{"formula": "In2GaTe4", "sg": "P3m1", "case": "two-dimensional (2D) nanosheet, 2-layer stack", "xc": "PBE+D3(BJ)", "cleavage energy [J/m2]": 0.35}
{"formula": "TaWC2", "sg": "Pmm2", "case": "neutral vacancy on the tantalum sublattice, 32-atom host supercell, chemical potentials taken from the elemental phases", "xc": "r2SCAN", "formation energy [eV]": 4.99}
{"formula": "GeSi2N4", "sg": "Cc", "xc": "PBEsol0", "computed widest gap near the Fermi level [eV]": 5.497, "computed gap between filled and empty levels [eV]": 5.497}
{"formula": "ordered Hg0.5Zn0.5S", "sg": "R3m", "xc": "PBEsol", "formation energy [eV/atom]": -0.49}